Calculated properties

## K3SiPo3 (C2/m)
r2SCAN+rVV10 results
V_zz(Si): -2.25 ×10²¹ V/m²
Si-site field-gradient asymmetry parameter: 0.03

## CaAu2AlSi (I-4m2)
DFT (r2SCAN) results
V_zz(Ca): 2.12 ×10²¹ V/m²
Ca-site field-gradient asymmetry parameter: 0.00
unsigned quadrupole coupling constant (QCC) of Ca: 2.09 MHz
maximum calcium nuclear quadrupole resonance (NQR) frequency: 0.449 MHz
V_zz(Al): -1.46 ×10²¹ V/m²
Al-site field-gradient asymmetry parameter: 0.00